First-principles data

- Ba2Sc2B4O11 (#15): r2SCAN meta-GGA εs 12.0
- NdKTe2 (#166): r2SCAN+rVV10 and r2SCAN mean longitudinal optical phonon energy 20 meV